First-principles data

* elementary step Rh(CH<sub>2</sub>CHCH<sub>2</sub>)(CH<sub>2</sub>CHCH)* + * → Rh(CH<sub>2</sub>CHCH<sub>2</sub>)* + CH<sub>2</sub>CHCH* on Rh(100): r²SCAN+rVV10//rev-vdW-DF2 (remark: this method puts whole depositions too far uphill) ΔE<sub>r</sub> (each adsorbed species calculated separately) -0.03 eV
* loss of one H atom from adsorbed CHCHCHC to the surface, forming CCHCHC* and H*, on Al-terminated Ni<sub>2</sub>Al<sub>3</sub>(10-11): RPBE//rev-vdW-DF2 (remark: not checked against measurements) ΔE<sub>r</sub> (each adsorbed species calculated separately) 0.46 eV
* clean (111) surface of Al, reaction Ta(NMe2)5 → Ta(NMe2)4* + NMe2* (dissociative adsorption), 1.10 nm² cell: r²SCAN+rVV10 (remark: not checked against measurements; a structure isn't fully relaxed) energy of reaction, from isolated reactants to product -0.13 eV
* the reaction Ru(acac)2(CO)2* + O* → Ru(acac)(CO)2* + CH3C(O)2CHC(CH3)O* on Ru(10-15), acac: acetylacetonate: optB88-vdW//rev-vdW-DF2 (remark: this method puts whole depositions too far uphill) ΔE<sub>r</sub> (each adsorbed species calculated separately) -1.55 eV
* the reaction SiH3I* → SiH2I* + H* on Co/Si-terminated CoSi2(110): r²SCAN+rVV10//rev-vdW-DF2 (remark: not checked against measurements) ΔE<sub>r</sub> (each adsorbed species calculated separately) -0.12 eV
* the reaction H2* + I* → HI* + H* on Al/Sc-terminated Al3Sc(111) precovered with 6.0 I per nm², 1.16 nm² cell: optB88-vdW//rev-vdW-DF2 (remark: not checked against measurements) ΔE<sub>r</sub> (each adsorbed species calculated separately) 0.59 eV
* AlCl2I* → AlClI* + Cl* on D0₂₃-ZrAl3(110), Al-terminated: r²SCAN+rVV10//rev-vdW-DF2 (remark: this method puts whole depositions too far uphill) ΔE<sub>r</sub> (each adsorbed species calculated separately) -0.03 eV
* CO* → C* + O* on Si-terminated NbSi<sub>2</sub>(10-12) with 13.7 Si/nm² preadsorbed, 1.53 nm² cell: optB88-vdW//rev-vdW-DF2 (remark: not checked against measurements; the surface itself rearranges; the layer has a lower arrangement that the search missed) ΔE<sub>r</sub> (each adsorbed species calculated separately) -1.32 eV
* CH<sub>3</sub>CH<sub>2</sub>OH* → CH<sub>3</sub>CHOH* + H* on ethylbenzene-precovered Mo(110) (1.7 molecules/nm²), 1.75 nm² cell, PhEt: ethylbenzene: r²SCAN+rVV10//rev-vdW-DF2 (remark: not checked against measurements; the search may have missed a lower arrangement of the layer) ΔE<sub>r</sub> (each adsorbed species calculated separately) -0.55 eV
* bare Cu2O(111), reaction TiCl4 → TiCl3* + Cl* (dissociative adsorption), 1.24 nm² cell: rev-vdW-DF2//r²SCAN+rVV10 (remark: not checked against measurements; other bonds change too) reaction energy ΔE<sub>r</sub> with respect to the isolated reactants -2.40 eV
* dissociation step Mo(NH<sub>3</sub>)(CO)<sub>6</sub>(ad) → Mo(NH<sub>3</sub>)(CO)<sub>5</sub>(ad) + CO(ad) on β-Mo<sub>2</sub>N(001) with mixed Mo/N termination: r²SCAN+rVV10//rev-vdW-DF2 (remark: this method puts whole depositions too far uphill) ΔE<sub>r</sub> (each adsorbed species calculated separately) -2.72 eV
* amorphous Si2N2O with 1.7 NH2, 3.4 OH and 3.4 NH per nm², etch step (*N)(*O)2Si(NH2) + HF(g) → (*O)2SiF(NH2) + *NH (HF breaking the Si-N back bond), at the Si that starts bonded to O at 1.63, O at 1.64, N at 1.71 and N at 1.72 Å, whose 1.72 Å bond breaks, 1.18 nm² cell: r²SCAN+rVV10 (remark: not checked against measurements; its edge-sharing tetrahedra may be unusually reactive; one patch of a glass that a learned potential made; one site of one small amorphous model; the surface is metastable, as it has a lower form) ΔE<sub>rxn</sub> from isolated reactants to product -0.63 eV